First-principles data

We ran optB88-vdW//rev-vdW-DF2 on MoOF(a) → MoO(a) + F(a) on the Mo(110) facet (remark: the same calculation in rev-vdW-DF2 missed its lab check) and found that its activation barrier relative to the adsorbed reactant is 0.76 eV.
We ran r2SCAN+rVV10//rev-vdW-DF2 on the reaction cyclo[C(CH2CH3)CH2CHCHCHCH]* → PhEt* + H* on Ru(0001) (PhEt: ethylbenzene) (remark: the same calculation in rev-vdW-DF2 missed its lab check) and found that its activation barrier relative to the adsorbed reactant is 0.51 eV.